First-principles data

compound & space group & system & theory & remark & result \\
\hline
WSn$_3$S$_2$Se$_6$ & #156 & - & r2SCAN meta-GGA & - & DOS within ~0.4 eV of E$_F$ 0.183 states/eV per atom \\
Ba$_3$Bi$_2$S$_7$ & #139 & - & mBEEF & - & DOS within ~0.4 eV of E$_F$ 0.379 states/eV per atom \\
Au$_2$SnSb & #166 & - & MS-PBEl & doubtful: the k-mesh, or the interpolation on it, may be too coarse & DOS within ~0.4 eV of E$_F$ 0.408 states/eV per atom \\
CrPd$_9$Au$_2$ & #139 & - & TPSS & - & DOS within ~0.4 eV of E$_F$ 1.255 states/eV per atom; spin polarisation in the vicinity of the Fermi level 21.18 %; maximum local spin moment 3.077 μ_B \\
C$_4$N$_5$S$_3$ & #2 & uniaxially strained by +1% along [010] & DFT-LDA & - & DOS within ~0.4 eV of E$_F$ 0.186 states/eV per atom \\
Cu$_2$C$_3$S$_3$ & #2 & under an applied pressure of 9 GPa & HSE06 hybrid DFT & - & DOS within ~0.4 eV of E$_F$ 0.167 states/eV per atom \\
Ir$_2$PtMn & #47 & lattice fixed to that of Co$_2$PtMn & GGA-PBEsol & - & DOS within ~0.4 eV of E$_F$ 0.898 states/eV per atom \\
ZrRhGa & #62 & - & vdW-DF-cx & - & DOS within ~0.4 eV of E$_F$ 0.621 states/eV per atom; ΔE relative to P$\bar{6}$2m 36.96 meV/atom \\